Calculated properties

CH2C(CH)OH adsorbed on Ni(111) / rev-vdW-DF2 / d_min(C–Ni), adsorbate C to surface Ni: 1.91 angstrom / longest C–H bond in the adsorbed species: 1.14 angstrom / longest C-C bond length in the adsorbate: 1.46 angstrom / d(C–O) in the adsorbate: 1.36 angstrom / d(O–H) in the adsorbate: 0.98 angstrom
copper dialuminide in I4/mcm, stoichiometric crystal / r2SCAN + transition-state theory with r2SCAN vibrations (remark: this method missed its lab check on diffusion in compounds; a lower path may exist) / local Arrhenius slope −kB ∂ln D/∂(1/T) at 300 °C for net-transport, non-tracer D of Cu within the basal plane: 2.23 eV / log10[D_Cu (cm² s⁻¹)] for net mass transport, not tracer diffusion, at 100 °C, ⊥ c: -30.2 / log10[D_Cu (cm² s⁻¹)] for net mass transport, not tracer diffusion, at 300 °C, ⊥ c: -19.7 / log10[D_Cu (cm² s⁻¹)] for net mass transport, not tracer diffusion, at 400 °C, ⊥ c: -16.7 / frequency factor D0 for net copper transport perpendicular to the c axis (not tracer diffusion): 0.9 cm²/s / activation volume for net-transport (non-tracer) diffusion of Cu in the basal plane: 0.72 atomic volumes
GaF3(01-12) at its fivefold site, reaction Ga(HCOO)* + 2 F* → Ga vacancy + GaF2(HCOO)(g) at a top Ga atom (originally bonded to 5 F), 2.01 nm² cell / RPBE//r2SCAN+rVV10 (remark: not checked against measurements) / energy to desorb the etch product: 2.47 eV
a-InGaZnO (In:Ga:Zn = 4:2:3), O atom (bonded to 2 In, 1 Ga and 1 Zn at 1.88 to 2.37 Å), defect-free, quenched sample 3 / r2SCAN meta-GGA (remark: such values missed their lab check; a learned potential made the glass) / nuclear quadrupole coupling constant C_Q of ¹⁷O: -2.10 MHz / electric-field-gradient (EFG) asymmetry η: 0.68